DFT results

Calculations on a defect pair of Si-site Al and C on the Si site in 3C-SiC (space group F4̄3m) (3C polytype, charge 0, spin 1/2, about Cs symmetry, nucleus: Si with 4 C at 1.86 to 1.94 Å, 1.94 Å from the atom with the most spin, mean of 2 alike) with DD-PBE0 on HSE06 geometries (remark: the isotropic part lacks core polarization) yield a ²⁹Si a_iso of 21.2 MHz and an A_dip(²⁹Si) (A∥ = A_iso + 2A_dip) of -1.31 MHz.
With hybrid DFT (HSE06), we obtain for a defect pair of a substitutional Zn impurity and a Cr interstitial defect in Si (charge +1, spin 3/2, about C3v symmetry, nucleus: Si with 4 Si at 2.34 to 2.35 Å, 4.9 Å from the atom with the most spin, mean of 3 alike) (remark: may be spin-contaminated; the isotropic part lacks core polarization) a ²⁹Si a_iso of -5.73 MHz and an A_dip(²⁹Si) (A∥ = A_iso + 2A_dip) of 0.14 MHz.
With hybrid DFT (HSE06), we obtain for a defect pair of Si-site Zr and a K interstitial defect in low quartz (SiO₂) (charge 0, spin 1/2, about C1 symmetry, nucleus: Si with 4 O at 1.58 to 1.63 Å, 3.23 Å from the atom with the most spin) (remark: this charge is never the stable one; the isotropic part lacks core polarization) a ²⁹Si a_iso of -5.07 MHz and an A_dip(²⁹Si) (A∥ = A_iso + 2A_dip) of -0.59 MHz.